Calculated properties

When SrCaNI (space group R-3m) is calculated with LDA, the me* is 0.49 m₀.
We ran HISS on In3AlP3As (space group Cm) and found that its calculated band gap is 2.04 eV.
When Rb2SO2F4 (space group I4/mmm) is calculated with MS-PBEl, the formation energy is -1.85 eV/atom.
We ran r2SCAN on Sr2AgAl (space group Fm-3m) (on the lattice of Sr2AgZn) and found that its calculated band gap is 0.00 eV.
As measured, unstrained InN (P63mc) has a band gap of 0.7 eV (300 K, direct). When wurtzite InN (space group P63mc) (+1.5% shear strain between [1-100] and [0001]) is calculated with HSE06, the calculated minimum direct band gap is 0.718 eV, the E_strain is 0.254 meV per atom and the shear component of the stress tensor is 0.936 GPa.
When Rh3Si (space group P4/mmm) is calculated with HSE06 (remark: doubtful), the bulk modulus K is 236 GPa.
We ran r2SCAN on LaIrAl6 (space group P4/mmm) and found that its average volume per atom is 19.4 A^3/atom.
As measured, Bi2O3 (β, tetragonal, P-421c) has a band gap of 2.58 eV. When Bi2O3 (space group R3m) is calculated with HSE06+D3 (remark: doubtful: two programs disagree under rev-vdW-DF2), the calculated minimum direct band gap is 3.792 eV.
We ran r2SCAN on Sc3Zn2Ga (space group P-3m1) and found that its average volume per atom is 18.5 A^3/atom.
We ran HSE06 on MoP (space group Cmcm) and found that its electronic density of states near the Fermi level (within about 0.2 eV) is 0.437 states/eV per atom and its average Fermi velocity is 6.306 10⁵ m/s.
When MgZnSSe (space group R3m) is calculated with r2SCAN, the directionally averaged lattice thermal conductivity κL at 300 K is 16.80 W m⁻¹ K⁻¹, the in-plane (⊥ c) lattice thermal conductivity at 300 K is 18.45 W m⁻¹ K⁻¹, the c-axis lattice thermal conductivity at 300 K is 13.48 W m⁻¹ K⁻¹ and the Tr(κL)/3 at 300 K with zero isotopic mass variance is 17.70 W m⁻¹ K⁻¹.
We ran PET-MAD-S 1.6 (machine-learned potential) on Sn5GeSi4 (space group Imm2) and found that its Debye temperature (elastic) is 280.2 K.
When GdNi4Sn (space group Cmmm) is calculated with PBEsol, the bulk modulus K is 148 GPa.
When CaAlSi (space group I41md) is calculated with HSE06, the electronic density of states near the Fermi level (within about 0.2 eV) is 0.292 states/eV per atom.
We ran TASK on ZrSn3S5Se3 (space group R3m) and found that its calculated band gap is 1.04 eV.
We ran PBEsol on Ca2LaS3 (space group P-3m1) and found that its formation energy is -2.20 eV/atom.
We ran PBEsol+SOC on CaPdRuGe2 (space group I-4m2) and found that its electronic density of states near the Fermi level (within about 0.2 eV) is 0.362 states/eV per atom.
When CuPS (space group Pnma) is calculated with r2SCAN, the crystallographic density Dx is 4.050 g/cm³, the nearest-neighbor distance averaged over all atoms is 2.144 Å, the unit-cell parameter a is 11.08 Å, the unit-cell parameter b is 3.549 Å, the cell parameter along the c axis is 5.280 Å and the S-site bond length averaged over the 4 nearest neighbours is 2.251 Å.
When Na7NbO6 (space group R3) is calculated with PBEsol, the average volume per atom is 13.0 A^3/atom.
We ran HSE06+D3(BJ) on NbS2Br2 (space group P-1) (remark: without LO-TO splitting) and found that its highest Γ-point phonon frequency is 620 cm-1.
We ran PET-OMat-S (machine-learned potential) on Pd3Zn2Al (space group Cmmm) (remark: without LO-TO splitting) and found that its highest Γ-point phonon frequency is 288 cm-1.
When CsBiIn2Br6 (space group R3) is calculated with r2SCAN, the formation energy is -1.14 eV/atom.
Measurements on SrCO3 (Pnma) find a refractive index of 1.61 (at 589 nm). Measurements on SrCO3 (strontianite, Pnma) find a size of the birefringence of 0.148 (at 589 nm). We ran PBEsol on SrCO3 (space group R3m) and found that its lowest optical-branch frequency at the BZ center (negative for an imaginary mode) is 119.4 cm-1, its direction-averaged optical dielectric constant is 2.903, its isotropically averaged refractive index n(λ → ∞) is 1.704 and its birefringence n∥ − n⊥ relative to the optic axis is -0.206.
We ran PBEsol on Ni2InSb (space group P-6m2) and found that its calculated band gap is 0.00 eV.